Calculated properties

Formula & System & Theory & Remark & Reaction energy for separately adsorbed reactants and products [eV] \\
\hline
c-[C(CC)CCC(CH₂)CHCH]* + O* → c-[C(CC)CCC(CH)CHCH]* + OH* on Ru(10-15) & - & r2SCAN+rVV10//rev-vdW-DF2 & not checked against measurements & 0.66 \\
the reaction H2* + F* → HF* + H* on Mo(110) precovered with 10.7 F per nm² & 1.12 nm² cell & optB88-vdW//rev-vdW-DF2 & not checked against measurements; an adsorbed state may be short-lived; the layer rearranges into a higher form than its reference, and a lower one may exist; the layer has a lower arrangement that the search missed & 0.35 \\